DFT results

GGA-PBEsol gives Li and Ta co-doped wurtzite GaN (12.5% and 12.5% of cation sites, respectively) (stress-free, one quasi-random Ga36Li6Ta6N48 cell, uniform polarization reversal through the layered hexagonal structure) (remark: not checked against measurements) a polarization reversal barrier of 195.1 meV per formula unit, an end-point energy difference of the switching path (final minus initial) at fixed dopant arrangement of -12.6 meV per formula unit and a half of the polarisation reversal 2P_s along the c-axis of 115.1 μC/cm2. HSE06 on r²SCAN+rVV10 geometries gives vacancy-compensated Cr-doped Pca2₁ Hf0.5Zr0.5O2, Cr on 12.5% of cation sites and vacancies on 3.12% of O sites (stress-free, one quasi-random Hf14Zr14Cr4O62 cell, uniform polarization reversal with oxygen crossing the cation planes, through Pbcm) (remark: not checked against measurements) a polarization reversal barrier of 214.5 meV per formula unit.